DFT results

[HSE06] ScAgSe₂ (No. 160), neutral antisite Sc on the Ag sublattice, 28-atom supercell: calculated largest eigenvalue gap in the neighborhood of the Fermi level = 1.785 eV, calculated electronic gap between occupied and empty levels = 0.031 eV
[r2SCAN+rVV10] MnBi2GeS6 (R3), Sb substituting for Bi (site 1 of 2), 1 in 6 (remark: not the ground state): total magnetization of the cell = 15 μ_B, largest local magnetic moment (spin contribution) = 4.351 μ_B
[PET-OMAD-S (machine-learned potential)] ZrRu₁₇ (No. 12), short dopant–dopant distance: pair interaction energy E_int (negative values indicate attraction) = 0.174 eV
[PBEsol] Co2FeSi (Fm-3m), Sn substituting for Si, 1 in 8: N(E) within ~0.4 eV of E_F = 1.069 states/eV per atom, spin polarization near E_F = -64.55 %, total magnetization of the cell = 42.18 μ_B, largest local magnetic moment (spin contribution) = 2.754 μ_B